Calculations on Ti<sub>Y</sub> in cubic Y<sub>2</sub>O<sub>3</sub> (#206) (charge +2, spin 1/2, on the Y site with 6 O at a mean 2.28 Å, about C1 symmetry, nucleus: Y with 6 O at 2.21 to 2.40 Å, 2.25 Å from the atom with the most spin) with HSE06 (remark: the isotropic part lacks core polarization) yield a smallest-magnitude principal component of A(⁸⁹Y) of 8.18 MHz, a ⁸⁹Y HFC principal value (middle in magnitude) of 8.35 MHz and a largest-magnitude principal value of the ⁸⁹Y hyperfine tensor of 8.72 MHz.